When ordered Ge₀.₁₂₅Si₀.₈₇₅ in Pmm2 (+3% [100]/[010] shear strain) is calculated with GFN1-xTB (tight binding) (remark: without LO-TO splitting), the top optical phonon is 442 cm⁻¹.